DFT results

Compound  Symmetry  Case  Functional  Remark  Result
tetragonal FeSi2  -  +1% uniaxial deformation along [001]  DFT-LDA  -  lowest optical phonon at the zone centre (negative if imaginary) 232.2 cm⁻¹
Na2Al2SSe3  C2  cell parameters taken from Ag2Al2SSe3  DFT (r2SCAN)  -  lowest optical phonon at the zone centre (negative if imaginary) 43.98 cm⁻¹; mean electronic relative permittivity 4.130; long-wavelength refractive index (mean over directions) 2.032
NaAgNb6O16  C2  -  r2SCAN+D3(BJ)-ATM  doubtful: it includes the strain energy of another functional's geometry  formation energy -2.71 eV per atom
Zr2VZn  P4/mmm  cell parameters taken from Ti2VZn  hybrid DFT (HSE06)  -  density of states within about 0.2 eV of the Fermi level 0.728 states/eV per atom; mean Fermi velocity 4.546 10⁵ m/s
HfTiMnIr  P4mm  -  DFT (PBEsol)  without LO-TO splitting  highest zone-center phonon 332 cm⁻¹
KAgMgSeS  P-1  -  DFT (r2SCAN)  -  lowest optical phonon at the zone centre (negative if imaginary) 19.17 cm⁻¹; mean electronic relative permittivity 4.164; long-wavelength refractive index (mean over directions) 2.041
AlP  P4_2/mnm  -1.5% isotropic strain within the (100) plane  r2SCAN+D3(BJ)-ATM  -  volume 21.0 Å³ per atom
InGa2AlP4  I-4  -  DFT (r2SCAN)  without LO-TO splitting  highest zone-center phonon 424 cm⁻¹